Computed values

α-quartz SiO2(10-10) with 7.6 vicinal silanols per nm², etch step (*O)2SiF2 + HF(g) → (*O)SiF3 + *OH (HF breaking the Si-O back bond; once the site has reacted with 1 HF), computational cell spanning 1.31 nm² in the surface plane / RPBE//r2SCAN+rVV10 (remark: not checked against measurements) / E_ads of the reactant (negative if bound): -0.46 eV / relative energy of the product (separated reactants = 0): -0.10 eV / reaction energy from separated reactants to product at the most favorable site found: -0.35 eV